First-principles data

[r2SCAN+rVV10] Mo3SnTe8 [P-6m2, hexagonal]: density = 7.310 g/cm3, average nearest-neighbor distance ⟨dNN⟩ = 2.814 Å, lattice constant a = 3.582 Å, cell length c = 29.19 Å, average of the 3 shortest interatomic distances from the Te site = 2.814 Å
[PBE] Ba2PbSnO6 [P4/mmm, tetragonal]: density = 7.493 g/cm3, average nearest-neighbor distance ⟨dNN⟩ = 2.278 Å, lattice constant a = 6.021 Å, cell length c = 4.258 Å, average of the 5 shortest interatomic distances from the Sn site = 2.085 Å
[PBEsol] BaSrHf2O6 [Fm-3m, cubic]: density = 8.012 g/cm3, average nearest-neighbor distance ⟨dNN⟩ = 2.234 Å, lattice constant a = 8.252 Å, average of the 6 shortest interatomic distances from the Hf site = 2.063 Å
[PBEsol] Na2Mn2AsP [P4mm, tetragonal] (remark: not the ground state): density = 4.301 g/cm3, average nearest-neighbor distance ⟨dNN⟩ = 2.502 Å, lattice constant a = 3.750 Å, cell length c = 7.185 Å, average of the 4 shortest interatomic distances from the P site = 2.277 Å
[rev-vdW-DF2] SnZnTe2 [P-6m2, hexagonal]: density = 4.937 g/cm3, average nearest-neighbor distance ⟨dNN⟩ = 2.766 Å, lattice constant a = 4.292 Å, cell length c = 18.52 Å, average of the 3 shortest interatomic distances from the Te site = 2.766 Å
[LDA] Pt4AgZnIn2 [P4/mmm, tetragonal]: density = 15.80 g/cm3, average nearest-neighbor distance ⟨dNN⟩ = 2.744 Å, lattice constant a = 4.060 Å, cell length c = 7.546 Å, average of the 12 shortest interatomic distances from the Zn site = 2.768 Å
[PBE] PdNiCuAg [Cm, monoclinic]: density = 9.873 g/cm3, average nearest-neighbor distance ⟨dNN⟩ = 2.639 Å, lattice constant a = 8.760 Å, lattice constant b = 2.746 Å, cell length c = 4.783 Å, lattice angle β of the conventional cell = 100.3 degrees
[PBE] HgZn5S3Se3 [P3m1, trigonal]: density = 5.198 g/cm3, average nearest-neighbor distance ⟨dNN⟩ = 2.422 Å, lattice constant a = 4.010 Å, cell length c = 19.75 Å, average of the 4 shortest interatomic distances from the Hg site = 2.557 Å
[PBE+D3(BJ)] CdCl2 (cadmium(II) chloride) [P4_2/nmc, tetragonal]: density = 4.036 g/cm3, average nearest-neighbor distance ⟨dNN⟩ = 2.518 Å, lattice constant a = 4.414 Å, cell length c = 7.740 Å, average of the 4 shortest interatomic distances from the Cd site = 2.518 Å [measured: CdCl2 (C19, R-3m): density = 4.047 g/cm³]
[PBEsol] CaSi2 [I4/mmm]: density = 2.750 g/cm3, average nearest-neighbor distance ⟨dNN⟩ = 2.683 Å, lattice constant a = 3.373 Å, cell length c = 10.22 Å, minimum nearest-neighbour distance for Ca = 2.983 Å [measured: CaSi2 (C12, R-3m): density = 2.5 g/cm³]
[rev-vdW-DF2] W3VSe4Te4 [P3m1, trigonal]: density = 8.651 g/cm3, average nearest-neighbor distance ⟨dNN⟩ = 2.615 Å, lattice constant a = 3.423 Å, cell length c = 27.03 Å, average of the 6 shortest interatomic distances from the V site = 2.592 Å
[PBE] CuScO2 (copper scandium oxide) [R3m, rhombohedral]: density = 4.478 g/cm3, average nearest-neighbor distance ⟨dNN⟩ = 1.996 Å, lattice constant a = 3.477 Å, cell length c = 14.93 Å, average of the 4 shortest interatomic distances from the Sc site = 2.039 Å
[r2SCAN] stannite Ag2ZnGeS4: density = 4.672 g/cm3, average nearest-neighbor distance ⟨dNN⟩ = 2.330 Å, lattice constant a = 5.322 Å, cell length c = 12.10 Å, average of the 4 shortest interatomic distances from the Ge site = 2.240 Å [measured: a = 5.746, c = 10.332 Å (Cu2FeSnS4 type, powder XRD); Ag2ZnGeS4 (tetragonal): density = 4.6799 g/cm³ (calculated from X-ray lattice parameters)]
[PBEsol] InGaN2 [P3m1, trigonal], P3m1 ordering, 12% unlike pairs: density = 6.584 g/cm3, average nearest-neighbor distance ⟨dNN⟩ = 2.018 Å, lattice constant a = 3.353 Å, cell length c = 22.02 Å
[LDA] cubic BaTiO3 [Pm-3m]: density = 6.274 g/cm3, average nearest-neighbor distance ⟨dNN⟩ = 2.140 Å, lattice constant a = 3.952 Å, average of the 12 shortest interatomic distances from the Ba site = 2.794 Å [measured: density = 6.02 g/cm³ (cubic), a = 4.01 Å (cubic perovskite, just above 120 C)]
[PBEsol] NaLaSn2O6 [Amm2, orthorhombic]: density = 6.220 g/cm3, average nearest-neighbor distance ⟨dNN⟩ = 2.139 Å, lattice constant a = 8.166 Å, lattice constant b = 5.683 Å, cell length c = 5.698 Å, average of the 6 shortest interatomic distances from the Sn site = 2.038 Å
[PBEsol] Ti [P6/mmm]: density = 4.825 g/cm3, average nearest-neighbor distance ⟨dNN⟩ = 2.671 Å, lattice constant a = 4.515 Å, cell length c = 2.800 Å, minimum nearest-neighbour distance for Ti = 2.607 Å [measured: a = 4.625, c = 2.813 Å (ω); Ti (phase not stated): density = 4510 kg/m³, or 4.51 g/cm³ (100 K)]
[r2SCAN] Be3CaO4 [I-42m]: density = 3.136 g/cm3, average nearest-neighbor distance ⟨dNN⟩ = 1.736 Å, lattice constant a = 4.417 Å, cell length c = 7.118 Å, average of the 4 shortest interatomic distances from the Ca site = 2.154 Å
[PBE+D3(BJ)] Hf2S3Se [Cm, monoclinic]: density = 6.656 g/cm3, average nearest-neighbor distance ⟨dNN⟩ = 2.546 Å, lattice constant a = 12.43 Å, lattice constant b = 3.537 Å, cell length c = 6.125 Å, lattice angle β of the conventional cell = 99.68 degrees
[PBEsol] In2NAs [P3m1, trigonal]: density = 6.231 g/cm3, average nearest-neighbor distance ⟨dNN⟩ = 2.289 Å, lattice constant a = 3.861 Å, cell length c = 6.576 Å, average of the 4 shortest interatomic distances from the As site = 2.570 Å
[PBEsol] rock-salt SnTe [Fm-3m], +2% biaxial strain in the (001) plane: density = 6.356 g/cm3, average nearest-neighbor distance ⟨dNN⟩ = 3.136 Å, minimum distance from Sn to its nearest neighbors = 3.136 Å, distance from tin to the furthest atom in its first coordination sphere = 3.203 Å, out-of-plane strain normal to (001) = -0.153 % [measured: unstrained SnTe (Fm-3m): density = 6.45 g/cm³ (298 K)]
[PBE] PdHgPb4 [I422, tetragonal]: density = 11.57 g/cm3, average nearest-neighbor distance ⟨dNN⟩ = 3.077 Å, lattice constant a = 7.531 Å, cell length c = 5.751 Å, average of the 10 shortest interatomic distances from the Pd site = 3.117 Å
[PBEsol] Na6Se5O [P3, trigonal]: density = 3.115 g/cm3, average nearest-neighbor distance ⟨dNN⟩ = 2.453 Å, lattice constant a = 7.796 Å, cell length c = 5.558 Å, Se-site bond distance averaged over the first neighbor shell = 2.413 Å
[PBEsol] In2AlP2Sb [P3m1]: density = 4.629 g/cm3, average nearest-neighbor distance ⟨dNN⟩ = 2.506 Å, lattice constant a = 4.195 Å, cell length c = 10.36 Å, average of the 4 shortest interatomic distances from the P site = 2.512 Å
[PBEsol] HfTaTi2Si4 [Pmmm, orthorhombic]: density = 7.699 g/cm3, average nearest-neighbor distance ⟨dNN⟩ = 2.594 Å, lattice constant a = 3.642 Å, lattice constant b = 4.462 Å, cell length c = 7.532 Å, average of the 12 shortest interatomic distances from the Ta site = 2.839 Å
[PBEsol] RuPdNi2Si4 [Pm, monoclinic]: density = 7.031 g/cm3, average nearest-neighbor distance ⟨dNN⟩ = 2.332 Å, lattice constant a = 5.502 Å, lattice constant b = 3.087 Å, cell length c = 6.080 Å, lattice angle β of the conventional cell = 90.18 degrees
[PBEsol] SrHfO3 [R3m]: density = 7.585 g/cm3, lattice constant a = 5.790 Å, cell length c = 7.105 Å, average of the 6 shortest interatomic distances from the Hf site = 2.049 Å [measured: SrHfO3 (perovskite): density = 7.74 g/cm³ (from unit-cell volume)]
[PBEsol] Cd2Hg3S3Se2 [R3m]: density = 6.744 g/cm3, average nearest-neighbor distance ⟨dNN⟩ = 2.572 Å, lattice constant a = 4.220 Å, cell length c = 51.76 Å, average of the 4 shortest interatomic distances from the Hg site = 2.603 Å
[PBEsol] BaPbTi2S6 [P4/mmm, tetragonal]: density = 4.955 g/cm3, average nearest-neighbor distance ⟨dNN⟩ = 2.553 Å, lattice constant a = 4.740 Å, cell length c = 9.435 Å, average of the 12 shortest interatomic distances from the Ba site = 3.379 Å
[PBEsol] KLaHf2O6 [Amm2, orthorhombic]: density = 7.686 g/cm3, average nearest-neighbor distance ⟨dNN⟩ = 2.177 Å, lattice constant a = 8.221 Å, lattice constant b = 5.746 Å, cell length c = 5.771 Å, average of the 6 shortest interatomic distances from the Hf site = 2.056 Å
[LDA] cubic MoC [Fm-3m]: density = 8.916 g/cm3, average nearest-neighbor distance ⟨dNN⟩ = 2.158 Å, lattice constant a = 4.316 Å, average of the 6 shortest interatomic distances from the Mo site = 2.158 Å [measured: density = 9.15 g/cm³ (fcc), a = 4.28 Å (face-centred cubic, quenched from Mo-C melt, alongside Mo2C)]
[PBEsol] Cs2NaNiF6 [Fm-3m]: density = 4.825 g/cm3, average nearest-neighbor distance ⟨dNN⟩ = 2.179 Å, lattice constant a = 8.596 Å, average of the 6 shortest interatomic distances from the Ni site = 1.898 Å